Ga on Al's site next to Zn on Al's site in alpha-Al2O3 (R-3c) (charge 0, spin 1/2, about C1 symmetry, nucleus: Zn with 5 O at 1.91 to 2.16 Å, part of the defect, 2.26 Å from the atom with the most spin) was studied in HSE06 (remark: HSE06, which gave the structure, may spread the hole too far; the isotropic part lacks core polarization), where its ⁶⁷Zn A-tensor principal value closest to zero equals -17.3 MHz, its intermediate-magnitude principal value of the ⁶⁷Zn hyperfine tensor equals -40.3 MHz and its ⁶⁷Zn A-tensor principal value (largest by magnitude) equals -43.9 MHz.
Within HSE06, a near-interface Si vacancy with added H in an amorphous SiO2/amorphous InGaZnO4 stack (distance from interface 1 into the amorphous SiO2: 1.8 Å) (remark: one site in one model; the passivant doesn't stay bonded at the defect; the defect moves or rebonds away from this site; this method missed its lab check) is found to have an isotropic HFCC (17O) of the atom with the largest spin population, charge state -2 of -45.4 MHz.
Pb_Al in monoclinic Al7BN8 (Cm) (chemically ordered alloy, 4b site, 4 N neighbors, mean bond length 1.90 Å) was studied in HSE06 (remark: spin-orbit coupling matters here, and is left out; a charge may not be stable; the carriers may be the host's own; the host's gap may be too narrow; this method missed its lab check), where its (−3/−1) CTL above the VBM equals 4.96 eV and its (−3/−1) CTL below the CBM equals 0.09 eV.
Within HISS + one-dimensional multiphonon theory with HSE06 coupling, P_O in monoclinic Ga2O3 (3-coordinate O site, mean O–Ga bond length 1.91 Å, spin-only moments 1 μB (charge +2) and 0 μB (charge +1), charge +1 in a higher-lying local minimum) (remark: one charge is never the lowest (negative U); other routes probably dominate; such values missed their lab check badly, and real capture can be far faster) is found to have a σ_n(T = 300 K) for direct multiphonon capture of an electron at a defect of charge +2 of 1.8e-18 cm².